Calculated properties

Crystal  Symmetry  Functional  Remark  E$_{form}$ [eV atom⁻¹]
tetragonal Y$_3$Ru$_2$In  P4/mmm  DFT (LDA)  doubtful: it includes the strain energy of another functional's geometry  -0.4